[DD-PBE0] oxygen vacancy (V_O) in amorphous indium aluminum oxide with In:Al = 2:1, E_F at the CBM, referenced to ½O2 (remark: a learned potential made the glass; not checked against measurements; some of its traps are shallow in r2SCAN, and may ionise in a larger cell): SD of E_form over sites (charge state 0) = 0.56 eV
[HISS] F_O in amorphous In-Ga-Zn-O (In:Ga:Zn = 2:1:2), Fermi level at the conduction-band minimum, relative to ½F2 and ½O2 (remark: a learned potential made the glass; not checked against measurements; some sites trap no further electrons): SD of E_form over sites (charge state +1) = 0.44 eV
[DD-PBE0] oxygen vacancy (V_O) in amorphous indium tungsten oxide with In:W = 5:1, E_F at the CBM, referenced to ½O2 (remark: a learned potential made the glass; not checked against measurements; single trapped electrons weren't searched, and may be lower in hybrids): SD of E_form over sites (charge state +2) = 0.61 eV
[HSE06] O_i defect in amorphous Ga-Zn oxide, cation ratio Ga:Zn = 1:2, E_F at the CBM, referenced to ½O2 (remark: a learned potential made the glass; not checked against measurements, and a related check on crystals missed): SD of E_form over sites (charge state 0) = 0.28 eV, SD of E_form over sites (charge state -2) = 0.26 eV
[r²SCAN] O at an interstitial site in amorphous In-Ga-Zn oxide (In:Ga:Zn = 10:1:1 at. ratio), E_F at the CBM, referenced to ½O2 (remark: a learned potential made the glass; not checked against measurements, and a related check on crystals missed): SD of E_form over sites (charge state 0) = 0.20 eV
[HSE06 (relaxed in HSE06)] F at an interstitial site in amorphous In-Ga-Zn oxide (In:Ga:Zn = 2:3:1 at. ratio), E_F at the CBM, referenced to ½F2 (remark: a learned potential made the glass; not checked against measurements): SD of E_form over sites (charge state -1) = 0.28 eV
[HISS] H at an interstitial site in amorphous In-Ga-Sn oxide (In:Ga:Sn = 4:1:1 at. ratio), E_F at the CBM, referenced to ½H2 (remark: a learned potential made the glass; not checked against measurements): SD of E_form over sites (charge state +1) = 0.29 eV, standard deviation σ of the site-resolved formation energies at charge -1 (hydridic H only at charge -1) = 0.41 eV